DFT results

[optB88-vdW] S7 Se1 Ti3 Zr1 (space group P3m1, #156): formation enthalpy = -1.60 eV/atom